At the r2SCAN meta-GGA level, bismuth oxyfluoride (BiOF) (No. 166) shows a calculated lowest direct band-gap energy E_dir of 3.684 eV. Experiment gives BiOF (P4/nmm) a band gap of 3.4 eV. At the DFT (PBEsol) level, Y2SrP (No. 166) shows an electron-phonon resistivity at 300 K of 60 μΩ cm.